According to HSE06 on r²SCAN geometries, an In atom (neighbours O at 2.09, 2.10, 2.10, 2.12 and 2.15 Å; nearest metal Zn at 3.19 Å; 2.67 Å from the defect) at interstitial H (charge +1; as a hydroxyl; nearest metals Ga at 2.5 Å, In at 2.7 Å, In at 2.7 Å, In at 2.8 Å and Zn at 3.1 Å) in low-density amorphous InGaZnO4 (5.53 g/cm³) (remark: such values missed their lab check, which had only other elements; a learned potential made the glass) has a ¹¹⁵In quadrupole coupling C_Q (eQV_zz/h) of 289 MHz and a ηQ of 0.23. According to r²SCAN with semicore states, an In atom (bonded to 5 O at 2.06 to 2.29 Å) in In-Ga-Zn oxide (amorphous, 4:2:3 metal atomic ratio) (defect-free, quenched sample 5) (remark: such values missed their lab check, which had only other elements; a learned potential made the glass) has a ¹¹⁵In quadrupole coupling C_Q (eQV_zz/h) of -115 MHz. According to HSE06 on r²SCAN geometries, an In atom (bonded to 5 O; 3.65 Å from the defect) at an O vacancy (charge +2; the missing O was bonded to 3 In; nearest metals In at 2.1 Å, In at 2.1 Å, In at 2.3 Å, In at 3.5 Å and In at 3.6 Å) in amorphous In2O3 (remark: such values missed their lab check, which had only other elements; a learned potential made the glass; includes a lasting rearrangement of the glass) has a ¹¹⁵In quadrupole coupling C_Q (eQV_zz/h) of -278 MHz.